Simulation summary

| crystal | symmetry | case | theory | remark | quadrupole coupling constant eQV_zz/h for titanium-47 [MHz] | electric field gradient asymmetry parameter |
|---|---|---|---|---|---|---|
| rutile TiO2 | P42/mnm | Ru on Ti's site, charge +1, spin 3/2, about D2h symmetry, nucleus: Ti with 6 O at 1.93 to 2.02 Å, 3.59 Å from the atom with the most spin, mean of 4 alike | HSE | not checked against measurements | -20.8 | 0.70 |